Computed values

K2PtF6 (space group P-3m1, trigonal)
functional: r2SCAN
average partial charge on potassium by Bader partitioning: 0.92 e
average partial charge on platinum by Bader partitioning: 2.00 e
average partial charge on fluorine by Bader partitioning: -0.64 e

Ba3Sr3InGa2 (space group P-62m, hexagonal)
functional: r2SCAN
barium 5d density of states at the Fermi energy per eV per barium atom: 0.36
strontium 4d density of states at the Fermi energy per eV per strontium atom: 0.26
indium 5s density of states at the Fermi energy per eV per indium atom: 0.007
indium 5p density of states at the Fermi energy per eV per indium atom: 0.55
gallium 4s density of states at the Fermi energy per eV per gallium atom: 0.009
gallium 4p density of states at the Fermi energy per eV per gallium atom: 0.87

ordered Ta0.5Nb0.5Mo2 (space group Cmmm, orthorhombic)
functional: r2SCAN
shear modulus G: 110 GPa
elastic modulus (E): 287 GPa
ν: 0.31
density ρ: 11.1 g/cm^3
bulk modulus (K): 247 GPa
elastic anisotropy (universal index): 0.24

Hf4IrCu3 (space group Pmmm, orthorhombic)
functional: r2SCAN
average partial charge on hafnium by Bader partitioning: 1.44 e
average partial charge on iridium by Bader partitioning: -2.20 e
average partial charge on copper by Bader partitioning: -1.18 e

Hf15SiO32 (space group P1)
functional: HSE06
theoretical band gap with SOC: 5.85 eV

Mg6AuAl2 (space group P-62m, hexagonal)
functional: r2SCAN
interband part of Im ε(ω) at a photon energy of 0.5 eV: 135
interband part of Im ε(ω) at a photon energy of 0.75 eV: 73
interband part of Im ε(ω) at a photon energy of 1 eV: 55
interband part of Im ε(ω) at a photon energy of 1.25 eV: 52
interband part of Im ε(ω) at a photon energy of 1.5 eV: 52
interband part of Im ε(ω) at a photon energy of 2 eV: 23

Ra2SrPaO6 (space group C2/m, monoclinic)
functional: r2SCAN
closest Pa–O contact distance: 2.15 Å
closest Sr–O contact distance: 2.45 Å
closest Ra–O contact distance: 2.79 Å

NaDySeS (space group R3m)
functional: r2SCAN shifted to the HSE06 gap
no(589 nm): 2.47
refractive index nc at 589 nm: 2.30